crystal; symmetry; system; functional; remark; result
monoclinic dilithium sulfate; -; -; r2SCAN+rVV10; doubtful; hole mass (harmonic mean over directions) 6.824 m_e
trigonal Ga2InO6Sc; P-3m1; -; DFT-PBEsol; -; "hole mass (harmonic mean over directions) 2.278 m_e; shear modulus (Hill average) 80.38 GPa; Young's modulus (Hill average) 211.5 GPa; elastic constant C11 294.8 GPa; elastic constant C12 157.4 GPa"
trigonal AsGa6P5; P3m1; neutral V_P center (site 3 of 5), 36-atom cell, from the pure elements; MACE-MPA-0+D3(BJ) (machine-learned potential); -; defect formation energy 2.80 eV
trigonal S2SeTe3Zn6; P3m1; neutral Li_i center, 36-atom cell; DFT-PBE; -; "theoretical widest gap near the Fermi level 0.331 eV; theoretical gap between filled and empty levels 0.000 eV"